Calculated properties

According to diffusion Monte Carlo on cohesion (with LDA's fixed nodes, against r²SCAN), rhombohedral Mg3B2Te6 (R-3c, rhombohedral) has a correction by diffusion Monte Carlo to the cohesive energy of 0.01 eV per atom. According to diffusion Monte Carlo on cohesion (with LDA's fixed nodes, against r²SCAN), rhombohedral Y3ScO6 (R3, rhombohedral) has a correction by diffusion Monte Carlo to the cohesive energy of 0.06 eV per atom. According to diffusion Monte Carlo on cohesion (with LDA's fixed nodes, against r²SCAN), rhombohedral Y9Sb7O24 (R3m, rhombohedral) has a correction by diffusion Monte Carlo to the cohesive energy of 0.00 eV per atom. At the diffusion Monte Carlo on cohesion (with LDA's fixed nodes, against r²SCAN+rVV10) level, rhombohedral Mg4TeSe3 (R3m, rhombohedral) shows a correction by diffusion Monte Carlo to the cohesive energy of -0.10 eV per atom. According to diffusion Monte Carlo on cohesion (with LDA's fixed nodes, against r²SCAN+rVV10), trigonal BaCa2P2 (P-3m1, trigonal) has a correction by diffusion Monte Carlo to the cohesive energy of -0.29 eV per atom. At the diffusion Monte Carlo on cohesion (with LDA's fixed nodes, against r²SCAN) level, tetragonal B2AsP (I-42d, tetragonal) shows a correction by diffusion Monte Carlo to the cohesive energy of -0.02 eV per atom. At the diffusion Monte Carlo on cohesion (with LDA's fixed nodes, against r²SCAN+rVV10) level, B3N3I2 (C2) shows a correction by diffusion Monte Carlo to the cohesive energy of -0.06 eV per atom.